Simulation summary

[rev-vdW-DF2] elementary step O₂* → 2O* on Rh(111) with an O precoverage of 6.0 × 10¹⁴ atoms/cm², supercell area of 1.01 nm²: O-O distance in the transition state (breaking bond) = 1.75 Å, magnitude of the transition state's imaginary frequency (rigid slab) = 378 cm-1, net Bader charge on the adsorbate in the transition state = -0.84 e, zero-point correction to the forward barrier = -0.03 eV
[rev-vdW-DF2] the reaction O2* → 2 O* on Ru(0001) precovered with 1.9 (Cp) per nm², 1.59 nm² cell (remark: the saddle is mainly another motion than the bond's breaking): O-O distance in the transition state (breaking bond) = 1.45 Å, magnitude of the transition state's imaginary frequency (rigid slab) = 81 cm-1, net Bader charge on the adsorbate in the transition state = -0.91 e, zero-point correction to the forward barrier = -0.01 eV
[rev-vdW-DF2] dissociation step O₂(a) → 2 O(a) on Ir(111) bearing an adlayer of 1.2 EtCp per square nanometre, supercell area of 1.61 nm²: O-O distance in the transition state (breaking bond) = 1.70 Å, magnitude of the transition state's imaginary frequency (rigid slab) = 380 cm-1, net Bader charge on the adsorbate in the transition state = -0.92 e, zero-point correction to the forward barrier = -0.03 eV
[rev-vdW-DF2] the reaction O2* → 2 O* on Al/Co-terminated CoAl(110) (remark: it probably has a faster way to split): O-O distance in the transition state (breaking bond) = 1.73 Å, magnitude of the transition state's imaginary frequency (rigid slab) = 263 cm-1, net Bader charge on the adsorbate in the transition state = -1.57 e, zero-point correction to the forward barrier = -0.03 eV
[rev-vdW-DF2] O₂* dissociation into 2 O* on the Al/Rh-terminated RhAl(110) surface (remark: it probably has a faster way to split): O-O distance in the transition state (breaking bond) = 1.67 Å, magnitude of the transition state's imaginary frequency (rigid slab) = 374 cm-1, net Bader charge on the adsorbate in the transition state = -1.54 e, zero-point correction to the forward barrier = -0.02 eV